Simulation summary

Formula, Space group, System, Functional, E_vac − EF [eV]
Cr2SiB2 (010), Cmmm, no spin, DFT (r2SCAN), 4.76